First-principles data

Bi2RuFeO6 in Cm was studied in LAK, where its net magnetization equals 0.60 μB/atom.